First-principles data

When an O atom (bonded to Ru, and to Si of the surface) of intact adsorbed RuO4 on dried a-SiO₂ with strained, exposed Si atoms and 1.4 free OH groups per nm² (coverage 0.69 per nm²) is calculated with r2SCAN+rVV10 (remark: one small patch, and a learned potential made the glass; the surface is metastable, as it has a lower form), the bond length O-Ru is 1.80 Å, the bond length O-Si (to the surface) is 1.75 Å and the height above the adsorbate-free surface's top heavy atom is 0.2 Å.